Computed values

r2SCAN+rVV10 run on ZrCl4 adsorbed on silanol-terminated α-quartz SiO2(0001), 9.7 geminal Si–OH nm⁻², 0.70 intact molecules per nm² finished: net Bader charge on the adsorbate = -0.04 e, vacuum level shift on adsorption = 0.74 eV